cubic ZnIrScY in F4̄3m
functional: PET-OMAD-S (machine-learned potential)
shear modulus (Hill average): 34.91 GPa
Young's modulus (Hill average): 94.80 GPa
elastic constant C11: 151.2 GPa
elastic constant C12: 91.14 GPa
elastic constant C44: 38.61 GPa
Poisson's ratio (Hill average): 0.358

WGeAs in C2/m, (010) surface, 4.9 Å film
functional: HISS
remark: doubtful
work function: 4.86 eV

tetragonal IrTi₂Ge₂ in P4/mnc, (100)-oriented surface, 12.8 Å thick
functional: hybrid DFT (HSE06)
density of states within about 0.2 eV of the Fermi level: 0.382 states/eV per atom

tetragonal AlGa₃Zn₄Ca₂ in P4̄m2, Cd atom occupying a Zn lattice site (site 2 of 3), substituted fraction x = 1/16
functional: HSEsol
density of states within about 0.4 eV of the Fermi level: 0.278 states/eV per atom

Pb2ZrNbO6 in R3m
functional: DFT (r2SCAN)
density of states within about 0.4 eV of the Fermi level: 0.379 states/eV per atom

rhombohedral Zn₇S₅SeTe in R3m, neutral missing Zn atom (site 1 of 7), 42-atom host supercell, chemical potentials taken from the elemental phases
functional: r2SCAN+D3(BJ)
remark: doubtful: it includes the strain energy of another functional's geometry
formation energy: 3.67 eV

monoclinic Sn₂Ge₂Si₃C in Pm
functional: DFT (PBEsol)
calculated band gap: 0.00 eV

Ta2RuAl3 in P63/mmc, (10-10) surface, 8.8 Å film
functional: DFT (PBEsol)
work function: 4.11 eV